transition-state theory on ωB97M-V//r²SCAN+rVV10 run on OH-terminated amorphous SiO2 (4.1 OH nm⁻²), bis(cyclopentadienyl)ruthenium adsorbed on a full inhibitor layer of (dimethylamino)trimethylsilane (bound by SiMe3(NMe2) + H* → SiC3H9* + C2H7N; 2.8 per nm²), A = 1.45 nm² per cell (remark: not checked against measurements; one patch of a glass that a learned potential made; the slab has a lower form; with estimated vibrations) finished: Arrhenius activation energy of molecular desorption at 250 °C = 0.53 eV, base-10 logarithm of the rate constant for desorption of the intact molecule in s⁻¹ at 150 °C = 9.9, base-10 logarithm of the rate constant for desorption of the intact molecule in s⁻¹ at 250 °C = 11.2, base-10 logarithm of the rate constant for desorption of the intact molecule in s⁻¹ at 350 °C = 12.0
transition-state theory on rev-vdW-DF2//r²SCAN+rVV10 run on bare tungsten(110), tetrakis(dimethylamido)molybdenum adsorbed on a full inhibitor layer of aniline (bound by aniline → C6H6N* + ½ H2; 2.0 per nm²), A = 1.48 nm² per cell (remark: not checked against measurements; with estimated vibrations) finished: Arrhenius activation energy of molecular desorption at 250 °C = 0.71 eV, base-10 logarithm of the rate constant for desorption of the intact molecule in s⁻¹ at 150 °C = 10.1, base-10 logarithm of the rate constant for desorption of the intact molecule in s⁻¹ at 250 °C = 11.8, base-10 logarithm of the rate constant for desorption of the intact molecule in s⁻¹ at 350 °C = 12.9